Formula	Space group	Case	Theory	Remark	Result
CoSi	P213	diffusion of interstitial He, at the highest-energy saddle point for 3D diffusion, He coordinated by 1 Co and 1 Si	DFT-r2SCAN	-	Bader charge of He -0.17 e; Bader volume of He 3.5 Å³
glassy In2O3	-	one He atom, most favorable site in one cell, center to nearest glass atom 2.28 Å before insertion, shortest contact after insertion 2.36 Å for He–In, no thermal motion	r2SCAN+rVV10	a learned potential made the glass	Bader charge of He -0.04 e; largest displacement of an atom of the glass 0.11 Å; strain energy of the glass 0.05 eV
RhSi	Pnma	diffusion of interstitial He, via kick-out of Si by He, at the rate-limiting saddle point for 3D diffusion, He coordinated by 4 Rh and 3 Si, host Si off-lattice	DFT-r2SCAN	-	Bader charge of He -0.10 e; Bader volume of He 4.1 Å³
amorphous GeSe2	-	one He atom, at one cell's bottleneck, centred 2.46 Å from the nearest atom of the undisturbed glass, closest contact He to Se 2.82 Å, at the transition state	r2SCAN+rVV10	a learned potential made the glass	Bader charge of He -0.03 e; largest displacement of an atom of the glass 0.41 Å; strain energy of the glass 0.08 eV